| compound | case | functional | remark | result |
|---|---|---|---|---|
| C grain-boundary diffusion in the (20-21)[1-210] symmetric tilt GB of HCP Ru | - | r2SCAN | this method missed its lab check | segregation energy referenced to the solute's lowest-energy site in bulk Ru (negative values favor segregation) -1.26 eV |
| amorphous In-Ga mixed oxide with a molar In-to-Ga ratio of 1:5 | O atom (bonded to 1 In and 2 Ga at 1.85 to 2.16 Å), quenched structure 4, no defects | HSE06 on r2SCAN geometries | such values missed their lab check; a learned potential made the glass | ¹⁷O quadrupole coupling constant (C_Q) 6.11 MHz |
| bare 4H-SiC(11-20) | surface C atom (bonded to 3 Si, and to C of the adsorbate; level with the adsorbate-free surface's top heavy atom) beside intact adsorbed aniline, coverage 0.93 per nm² | r2SCAN ΔSCF on r2SCAN+rVV10 geometries | - | C 1s binding energy (referenced to the vacuum level of the adsorbate-free surface, calibrated to one measured line) 288.81 eV; ΔBE(C 1s) vs. the substrate peak 1.01 eV; initial-state C 1s chemical shift referenced to the substrate signal 0.88 eV; final-state contribution to the C 1s core-level shift relative to the substrate peak 0.13 eV |
| amorphous InGaZnO4 of low density (5.53 g/cm³) | O atom (of a hydroxyl; neighbours Ga at 1.95 Å (which has 4 O), Zn at 1.98 Å (4 O); H at 1.002 Å; 1.0 Å from the defect) at interstitial H (charge +1; as a hydroxyl; nearest metals Ga at 2.3 Å, Zn at 2.3 Å, Zn at 2.7 Å, Ga at 2.8 Å and In at 3.0 Å), 1 eV broadening, energy scale calibrated to ZnO's measured peak | r2SCAN with a full core hole | such values missed their lab check; a learned potential made the glass | onset energy of the oxygen K-edge NEXAFS spectrum at the 0.25 Mb level 533.26 eV; centre of gravity of the oxygen K-edge X-ray absorption spectrum over 528–548 eV 539.28 eV; O K-edge XAS peak position (1st of 2 peaks) 537.0 eV; O K-edge XAS peak position (peak 2 of 2) 539.4 eV |